Computed values

Formula & Symmetry & Method & Net moment [μB per atom] \\
\hline
ZnGa$_{2}$SnAs$_{4}$ & I$\bar{4}$2m & r2SCAN+rVV10 & 0.0 \\